DFT results

Si(100)-(2×1), with one H on each dimer atom, band of the C-H stretch of CH2 bonded to C and N (the 4th highest in wavenumber of 4 such; one mode per cell) at the reacting site after the step Si-H* + Hf(NEt2)4 → Si-Hf(NEt2)3* + HNEt2, 1.2 nm² cell by DFT-PBEsol (remark: the product may have lower forms) -> mean length of the bonds involved in the stretch 1.128 Å